DFT results

compound, space group, system, functional, remark, result
TiSSe, P-3m1, "2D form, 2 ML", PBE+D3(BJ), -, conduction band minimum below the vacuum level 5.8 eV
CuAl3, P-3m1, "(10-10) surface, 4.8 Å film", SevenNet-0 (machine-learned potential), -, surface formation energy 0.8 J m-2
MgZnO2, Amm2, "B substituting for Zn (site 3 of 3), 1 in 6", PET-OMat-S (machine-learned potential), -, substitutional energy 1.2 eV
rutile magnesium fluoride, -, "(001) facet, 7.7 Å thin film", PBE, -, IP 7.8 eV
AlInO3, P63/mmc, "(10-10) surface, 8.5 Å film", PBEsol, -, IP 5.8 eV
Ta2NbPC2, Pm, -, WC, -, calculated band gap E_g 0.0 eV
Ni2GeSi, Pmc21, "(010) facet, 17.2 Å thin film", PBE, -, WF 4.4 eV
lutetium nickel borocarbide (LuNi2B2C), I4/mmm, -, PBEsol, doubtful: it includes the strain energy of another functional's geometry, enthalpy of formation -0.5 eV atom⁻¹
Hf2SSeTe2, P3m1, "neutral V_{Hf} defect (3-fold site), calculated in a cell of 24 atoms", rev-vdW-DF2, -, mean radial shift ⟨Δr⟩ of the defect's first neighbours (negative if inward) -0.024 Å; largest host-atom relaxation distance 0.687 Å
WS2, -, sheet, PBE, -, WF 5.6 eV
ZrAgZnC2, I-4m2, "(100) surface, 4.1 Å film", revPBE, -, average DOS within approximately ±0.2 eV of the Fermi level 0.553 states/eV per atom
TaMo4, I4/m, "(110) surface, 14.9 Å film", rev-vdW-DF2, -, WF 4.1 eV